Calculated properties

(110) CaMgYZn surface in #99, 5.0 Å film | HSE12s | calculated energy band gap: 0.00 eV